Computed values

Crystal  Symmetry  System  Theory  Remark  Result
CrW3O12  Cm, No. 8  -  r²SCAN  -  volume 13.7 Å³/atom
InCuGaF6  P312  -  PBEsol  doubtful: a missing or small moment may come from starting with too little spin, or none  reflectance at 589 nm 7.700 %; refractive index at 589 nm 1.710; extinction coefficient at 589 nm 0.257; refractive index at 193 nm 1.360; extinction coefficient at 193 nm 0.394
NiNbGe  Pnma, No. 62  -  r²SCAN  -  calculated band gap 0.00 eV
In2CuAgS4  I-42m, No. 121  sheared by +3.38% between the [001] and [110] axes  r²SCAN  -  median energy of the optical transitions 4.536 eV; energy relative to the unstrained cell 2.370 meV/atom; shear stress 0.986 GPa
Ga3Cr7  C2/m, No. 12  -  PBEsol  doubtful  formation energy 0.09 eV/atom
InMoN2  Pmm2  -  r²SCAN  -  density of states within about 0.2 eV of the Fermi level 0.462 states/eV per atom; mean Fermi velocity 4.097 10⁵ m/s
Ni4Pt7  P-1, No. 2  under biaxial strain of +1% in the (010) plane  PBEsol  -  longest distance from Pt to its first shell of neighbours 2.760 Å; strain normal to the (010) plane -0.990 %
TaAuLi2Se2S2  Fmm2, No. 42  -  HSE06  -  calculated smallest direct gap 2.002 eV; hole mass (harmonic mean over directions) 1.095 m_e
NiCu6Zn  P4/mmm  +1.5% biaxial strain in the (001) plane  PBEsol  -  density of states within about 0.2 eV of the Fermi level 0.348 states/eV per atom; energy relative to the unstrained cell 1.514 meV/atom; mean in-plane stress, positive in tension 1.754 GPa
OsS2Cl12  C2/m, No. 12  lattice fixed to that of OsS2Br12  r2SCAN+rVV10  -  net magnetic moment 0.13 μB/atom
CuPt4CoRu2  P4/mmm, No. 123  under biaxial strain of -1% in the (001) plane  PBEsol  -  volume 13.6 Å³/atom
ordered Ge0.5Sn0.5ZrC  I-4m2, No. 119  -  PBEsol  -  volume 18.9 Å³/atom
AlBa2O4  I4/mmm, No. 139  -  PET-OMAD-S (machine-learned potential)  -  elastic constant C44 41.35 GPa; Poisson's ratio (Hill average) 0.301; longitudinal speed of sound in a polycrystal 5.216 km/s; transverse speed of sound in a polycrystal 2.784 km/s; elastic Debye temperature 380.2 K
Al5In2P6As  R3m, No. 160  under biaxial strain of +1.5% in the (11-20) plane  HSE06  -  calculated smallest direct gap 2.498 eV; energy relative to the unstrained cell 5.162 meV/atom; mean in-plane stress, positive in tension 2.478 GPa
NiCoPt5Fe3  Pm, No. 6  -  PBEsol+DMFT  -  largest lasting moment of a d shell in the paramagnet 2.651 μB; largest instantaneous moment of a d shell 2.864 μB
indium bismuthide  C2/m, No. 12  -  r²SCAN  -  density 8.991 g/cm³; mean distance to the nearest neighbour 3.130 Å